Simulation summary

| Compound | System | Theory | Closest Ag-Ru approach [angstrom] | d_min(Ag-Ag) [angstrom] | net Bader charge of the Ag solute atom [e] | Expansion normal to the boundary relative to the clean boundary [angstrom] |
|---|---|---|---|---|---|---|
| Ag at a (10-11)[1-210] STGB in hcp Ru | taking the place of ruthenium atoms, 7.6 solute atoms per square nanometre | r2SCAN | 2.58 | 2.70 | -0.04 | 0.16 |